Computed values

SiGe (F-43m) with Tl on 3.12% of the Si sites (7.3×10²⁰ cm⁻³), ordered alloy, periodic array of neutral dopants, at the undoped r2SCAN lattice, no spin-orbit coupling
functional: HSE06 on r2SCAN geometries
remark: not checked against measurements
energy of the conduction valley at L relative to the band edge (undoped host): 0.427 eV
change on doping in the energy of the conduction valley at L relative to the band edge: 0.013 eV

heavily oxygen-doped GaAs (F-43m, 1.4×10²¹ dopant atoms/cm³ on 6.25% of the arsenic sites), periodic dopants in charge state q = 0, undoped lattice parameters from r2SCAN, w/o SOC
functional: r2SCAN meta-GGA
remark: not checked against measurements; its carriers are neither clearly free nor bound
energy of the conduction valley at L relative to the band edge (undoped host): 0.411 eV

oxygen-doped GaAs (F-43m) with a dopant concentration of 6.9×10²⁰ atoms/cm³ (3.12% of the arsenic replaced), periodic dopants in charge state q = 0, undoped lattice parameters from r2SCAN, w/o SOC
functional: r2SCAN meta-GGA
remark: not checked against measurements; its carriers are neither clearly free nor bound
energy of the conduction valley at L relative to the band edge (undoped host): 0.409 eV

heavily tin-doped SiGe (F-43m, 1.5×10²¹ dopant atoms/cm³ on 6.25% of the silicon sites), atomically ordered alloy, neutral dopants on a regular lattice, r2SCAN cell of the dopant-free crystal, SOC off
functional: LAK on r2SCAN geometries
remark: not checked against measurements
energy of the conduction valley at L relative to the band edge (undoped host): 0.450 eV
change on doping in the energy of the conduction valley at L relative to the band edge: 0.039 eV

boron-doped SiGe (F-43m) with a dopant concentration of 8.7×10²⁰ atoms/cm³ (3.7% of the germanium replaced), atomically ordered alloy, neutral dopants on a regular lattice, r2SCAN cell of the dopant-free crystal, SOC off
functional: LAK on r2SCAN geometries
remark: not checked against measurements
energy of the conduction valley at L relative to the band edge (undoped host): 0.451 eV
change on doping in the energy of the conduction valley at L relative to the band edge: -0.025 eV

oxygen-doped GaAs (F-43m) with a dopant concentration of 8.1×10²⁰ atoms/cm³ (3.7% of the arsenic replaced), periodic dopants in charge state q = 0, undoped lattice parameters from r2SCAN, w/o SOC
functional: HSE06 on r2SCAN geometries
remark: not checked against measurements; its carriers are neither clearly free nor bound
energy of the conduction valley at L relative to the band edge (undoped host): 0.405 eV

carbon-doped SiGe (F-43m) with a dopant concentration of 8.7×10²⁰ atoms/cm³ (3.7% of the germanium replaced), atomically ordered alloy, neutral dopants on a regular lattice, r2SCAN cell of the dopant-free crystal, SOC off
functional: HSE06 on r2SCAN geometries
remark: not checked against measurements
energy of the conduction valley at L relative to the band edge (undoped host): 0.430 eV
change on doping in the energy of the conduction valley at L relative to the band edge: -0.099 eV

indium-doped SiGe (F-43m) with a dopant concentration of 2.2×10²⁰ atoms/cm³ (0.926% of the germanium replaced), atomically ordered alloy, neutral dopants on a regular lattice, r2SCAN cell of the dopant-free crystal, SOC off
functional: TASK on r2SCAN geometries
remark: not checked against measurements
energy of the conduction valley at L relative to the band edge (undoped host): 0.541 eV
change on doping in the energy of the conduction valley at L relative to the band edge: 0.004 eV

heavily aluminum-doped GaAs (F-43m, 1.4×10²¹ dopant atoms/cm³ on 6.25% of the gallium sites), periodic dopants in charge state q = 0, undoped lattice parameters from r2SCAN, w/o SOC
functional: TASK on r2SCAN geometries
remark: not checked against measurements
energy of the conduction valley at L relative to the band edge (undoped host): 0.340 eV
change on doping in the energy of the conduction valley at L relative to the band edge: -0.042 eV

aluminum-doped SiGe (F-43m) with a dopant concentration of 8.7×10²⁰ atoms/cm³ (3.7% of the silicon replaced), atomically ordered alloy, neutral dopants on a regular lattice, r2SCAN cell of the dopant-free crystal, SOC off
functional: HSE06 on r2SCAN geometries
remark: not checked against measurements
energy of the conduction valley at L relative to the band edge (undoped host): 0.430 eV
change on doping in the energy of the conduction valley at L relative to the band edge: 0.014 eV

nitrogen-doped GaAs (F-43m) with a dopant concentration of 3.4×10²⁰ atoms/cm³ (1.56% of the arsenic replaced), periodic dopants in charge state q = 0, undoped lattice parameters from r2SCAN, w/o SOC
functional: r2SCAN meta-GGA
remark: not checked against measurements
energy of the conduction valley at L relative to the band edge (undoped host): 0.410 eV
change on doping in the energy of the conduction valley at L relative to the band edge: 0.397 eV

sulfur-doped GaAs (F-43m) with a dopant concentration of 8.1×10²⁰ atoms/cm³ (3.7% of the arsenic replaced), periodic dopants in charge state q = 0, undoped lattice parameters from r2SCAN, w/o SOC
functional: TASK on r2SCAN geometries
remark: not checked against measurements
energy of the conduction valley at L relative to the band edge (undoped host): 0.337 eV
change on doping in the energy of the conduction valley at L relative to the band edge: 0.112 eV

phosphorus-doped SiGe (F-43m) with a dopant concentration of 7.3×10²⁰ atoms/cm³ (3.12% of the germanium replaced), atomically ordered alloy, neutral dopants on a regular lattice, r2SCAN cell of the dopant-free crystal, SOC off
functional: HSE06 on r2SCAN geometries
remark: not checked against measurements
energy of the conduction valley at L relative to the band edge (undoped host): 0.427 eV
change on doping in the energy of the conduction valley at L relative to the band edge: 0.011 eV

SiGe (F-43m) with Bi on 3.12% of the Si sites (7.3×10²⁰ cm⁻³), ordered alloy, periodic array of neutral dopants, at the undoped r2SCAN lattice, no spin-orbit coupling
functional: LAK on r2SCAN geometries
remark: not checked against measurements
energy of the conduction valley at L relative to the band edge (undoped host): 0.451 eV
change on doping in the energy of the conduction valley at L relative to the band edge: 0.007 eV

heavily carbon-doped SiGe (F-43m, 1.5×10²¹ dopant atoms/cm³ on 6.25% of the germanium sites), atomically ordered alloy, neutral dopants on a regular lattice, r2SCAN cell of the dopant-free crystal, SOC off
functional: HSE06 on r2SCAN geometries
remark: not checked against measurements
energy of the conduction valley at L relative to the band edge (undoped host): 0.426 eV

carbon-doped SiGe (F-43m) with a dopant concentration of 2.2×10²⁰ atoms/cm³ (0.926% of the germanium replaced), atomically ordered alloy, neutral dopants on a regular lattice, r2SCAN cell of the dopant-free crystal, SOC off
functional: LAK on r2SCAN geometries
remark: not checked against measurements
energy of the conduction valley at L relative to the band edge (undoped host): 0.451 eV
change on doping in the energy of the conduction valley at L relative to the band edge: -0.086 eV